rev-vdW-DF2 gives HCHO* → HCO* + H* on Ir(111) precovered with 2.9 CH2CHCH2/nm² (cell cross-section 1.03 nm^2) (remark: this method missed its lab check on clean surfaces' barriers; any barrier to entering the layer is left out; the saddle is mainly another motion than the bond's breaking) an energy of the transition state relative to the gas-phase reactant of -0.94 eV.